crystal	system	theory	remark	result
bare Ru(0001)	surface Ru atom (bonded to H and 9 Ru, and to Si of the adsorbate; 0.1 Å above the adsorbate-free surface's top heavy atom; one of 2 alike) beside the adsorbed product of the step SiH3(NiPr2) → SiH3* + NiPr2*, coverage 0.99 per nm²	r2SCAN ΔSCF on r2SCAN+rVV10 geometries	its lab check passed, but had no case like this; the product may have lower forms	EB(Ru 3d5/2) (EF = 0, calibrated to one experimental line) 279.81 eV; ruthenium 3d5/2 core-electron binding energy shift (ΔCEBE) from the same level in the substrate -0.19 eV; initial-state contribution to the Ru 3d5/2 core-level shift relative to the substrate peak -0.25 eV; Ru 3d5/2 core-level shift from the substrate line (final-state part only) 0.06 eV
bare RuAl(110)	surface Ru atom (bonded to 6 Al and 4 Ru, and to Cl of the adsorbate; level with the adsorbate-free surface's top heavy atom; one of 3 alike) beside reacted MoOCl4 (split into Cl3MoO (on Al and Ru) and Cl (on Al and Ru)), coverage 1.00 per nm²	r2SCAN ΔSCF on r2SCAN+rVV10 geometries	its lab check passed, but had no case like this; its calibration, in a metal, may not carry over; other products may be lower	EB(Ru 3d5/2) (EF = 0, calibrated to one experimental line) 278.62 eV